Simulation summary

1. (111)-oriented silicon in which every top surface atom carries one H atom, etch step (*Si)3Si• + CF4(g) → (*Si)3SiF + CF3(g) (the dangling bond taking F from CF4), in-plane cell area of 1.15 nm²: r²SCAN+rVV10 dipole change Δμ per cell along the outward surface normal (TS minus starting surface) 0.16 e Å, charge q on the reacting Si at the TS geometry by Hirshfeld partitioning 0.08 e, charge q on the reacting C at the TS geometry by Hirshfeld partitioning 0.33 e, charge q on the reacting F at the TS geometry by Hirshfeld partitioning -0.16 e, post-reaction outward dipole of the simulation cell minus that of the pre-reaction surface (any gas-phase product excluded) -0.12 e Å